{"formula": "Al2 Cu2 Si1 Sr1", "sg": "Cmmm", "xc": "r2SCAN meta-GGA", "intrinsic resistivity at 300 K [μΩ·cm]": 14.7}
{"formula": "BaAgP3", "sg": "R-3m", "case": "(10-11) surface", "xc": "DFT-LDA", "remark": "perhaps lowered by a distortion", "surface formation energy [J/m²]": 0.37}
{"formula": "ordered Sc2Hf0.5Ti0.5N3", "sg": "C2/m", "xc": "r²SCAN, from the optical spectrum", "plasma frequency of the Drude term [eV]": 5.10}
{"formula": "ScGaTi2TaSbO12", "sg": "Cm", "case": "(110) surface", "xc": "r2SCAN meta-GGA", "surface formation energy [J/m²]": 1.14}
{"formula": "Ba1 Sn2 Te3", "sg": "P-3m1", "xc": "r²SCAN+rVV10", "E_form [eV atom⁻¹]": -0.83}
{"formula": "Sc9Ti4N14", "sg": "P-1", "case": "(2-12) surface", "xc": "r2SCAN meta-GGA", "electron work function [eV]": 2.93}
{"formula": "As2 Ca7 Sc1", "sg": "R-3m", "xc": "r2SCAN meta-GGA", "atomic volume [Å³ per atom]": 36.7}
{"formula": "Ba3 Ir2 O9", "sg": "P63/mmc", "xc": "r2SCAN meta-GGA", "mass density [g/cm3]": 7.31, "E_compound − E_competing phases [meV/atom]": 35, "cohesive energy per atom [eV atom⁻¹]": 5.16}
{"formula": "Be7 Ni2 Ta3", "sg": "R-3m", "xc": "r2SCAN meta-GGA", "net magnetization [μB/atom]": 0.00}
{"formula": "CaRuO4", "sg": "Pbcn", "xc": "r2SCAN meta-GGA", "calculated band gap [eV]": 0.85}
{"formula": "(124)-oriented ordered Mg0.25Cd0.75Te surface", "sg": "Amm2", "xc": "r²SCAN+rVV10", "surface formation energy [J/m²]": 0.40}
{"formula": "OsSb3", "sg": "Im-3", "xc": "r2SCAN meta-GGA", "net magnetization [μB/atom]": 0.00}
{"formula": "Cu2 Mg1 S3", "sg": "Cc", "xc": "r2SCAN meta-GGA", "atomic volume [Å³ per atom]": 19.0}
{"formula": "(001)-oriented Ba1 Ge2 Mn2 surface", "sg": "I4/mmm", "xc": "r2SCAN meta-GGA", "surface formation energy [J/m²]": 0.83}
{"formula": "Cr2 Ni1 O7", "sg": "P21/c", "case": "temperature: 300", "xc": "Boltzmann equation in r²SCAN+U", "remark": "without scattering by spins", "isotropically averaged lattice contribution to the thermal conductivity at room temperature (DFT+U, r2SCAN functional) [W/m-K]": 3.05, "κ_lat along the lowest-conductivity axis (T = 300 K, BTE, r²SCAN+U) [W/m-K]": 2.41, "κ_lat anisotropy ratio (max/min) at room temperature from BTE calculations using r2SCAN with a Hubbard U correction": 1.59}
{"formula": "MnTiTe2", "sg": "P-6m2", "xc": "r2SCAN meta-GGA", "maximum local magnetic moment [μB]": 4.36, "saturation magnetisation μ_0M_s [T]": 0.00, "magnitude of the spin polarization at the Fermi level [%]": 0.00, "energy of the lowest non-ferromagnetic order relative to the ferromagnetic state [meV per magnetic atom]": -55}